Simulation summary

W diffusion along the coincidence interface of Ru(0001) with Al-terminated α-Al2O3(0001), matched at 3:1 surface cells, rotated by 30°, Al2O3 strained by -1.6% and -1.6% | RPBE (remark: the same calculation in r2SCAN missed its lab check; an idealized interface; the cell's two interfaces act on each other across the thin layer) | energy of substitutional W above the most favourable W configuration there: 0.00 eV
W migration in bulk Ir | r2SCAN (remark: this method missed its lab check) | energy of substitutional W above the most favourable W configuration there: 0.00 eV | E(W_Ir + V_Ir pair) − E(most stable W state there): 1.58 eV